Computed values

crystal & symmetry & case & theory & result \\
\hline
sodium cuprate(III) & C2/m, monoclinic & - & r2SCAN+U+rVV10 & volumetric mass density 4.45 g/cm^3 \\
Sc3TiO6 & Ia-3, cubic & - & r2SCAN+U & volumetric mass density 3.96 g/cm^3; energy above the lowest-energy combination of other phases -10 meV atom⁻¹ \\
cerium(IV) silicate & I41/amd, tetragonal & - & DFT (r2SCAN) & volumetric mass density 5.06 g/cm^3; E_coh per atom 6.68 eV/atom \\
Pt3Cu2 & P3m1, trigonal & - & DFT (r2SCAN) & volumetric mass density 16.91 g/cm^3; E_coh per atom 5.10 eV/atom; Fermi-level density of states 0.776 per eV per atom \\
YPd5As & P4/mmm & - & DFT (r2SCAN) & volumetric mass density 9.77 g/cm^3; energy above the lowest-energy combination of other phases -11 meV atom⁻¹; E_coh per atom 4.65 eV/atom; Fermi-level density of states 0.30 per eV per atom \\
W8Co8Si7 & Pm, monoclinic & spin-unpolarized & DFT (r2SCAN) & volumetric mass density 12.31 g/cm^3; E_coh per atom 6.03 eV/atom; Fermi-level density of states 0.541 per eV per atom \\
Cu2HgSnTe2S2 & C2 & - & r2SCAN+rVV10 & volumetric mass density 6.33 g/cm^3; energy above the lowest-energy combination of other phases 53 meV atom⁻¹; E_coh per atom 3.21 eV/atom \\
Li3PaO4 & Pm-3n & - & DFT (r2SCAN) & volumetric mass density 6.61 g/cm^3; energy above the lowest-energy combination of other phases 233 meV atom⁻¹; E_coh per atom 5.47 eV/atom \\
Na3Lu4YAg2O10 & R-3m, rhombohedral & - & DFT (r2SCAN) & volumetric mass density 7.17 g/cm^3 \\
MnFe4Si3 & Im-3m, cubic & - & DFT (r2SCAN) & volumetric mass density 7.25 g/cm^3; energy above the lowest-energy combination of other phases 44 meV atom⁻¹; E_coh per atom 4.73 eV/atom; Fermi-level density of states 0.27 per eV per atom \\
LiAl7O2N6 & P2/m, monoclinic & - & DFT (r2SCAN) & volumetric mass density 3.12 g/cm^3; energy above the lowest-energy combination of other phases 17 meV atom⁻¹; E_coh per atom 5.77 eV/atom \\
W8Fe2Al & I4/mmm, tetragonal & - & DFT (r2SCAN) & volumetric mass density 16.12 g/cm^3; energy above the lowest-energy combination of other phases 71 meV atom⁻¹; E_coh per atom 6.96 eV/atom; Fermi-level density of states 0.28 per eV per atom \\
lutetium(III) selenide & P-1, triclinic & - & DFT (r2SCAN) & volumetric mass density 7.20 g/cm^3; energy above the lowest-energy combination of other phases 36 meV atom⁻¹; E_coh per atom 5.31 eV/atom \\
Na2Ge3P3 & C2/m, monoclinic & - & DFT (r2SCAN) & volumetric mass density 3.28 g/cm^3; energy above the lowest-energy combination of other phases -21 meV atom⁻¹; E_coh per atom 3.32 eV/atom \\
Ti6ZnSb & Pm-3, cubic & - & r2SCAN+rVV10 & volumetric mass density 5.85 g/cm^3; energy above the lowest-energy combination of other phases 26 meV atom⁻¹; E_coh per atom 4.52 eV/atom; Fermi-level density of states 0.94 per eV per atom \\
Na2HI & Cmcm & - & r2SCAN+rVV10 & volumetric mass density 3.01 g/cm^3; energy above the lowest-energy combination of other phases 44 meV atom⁻¹; E_coh per atom 2.36 eV/atom \\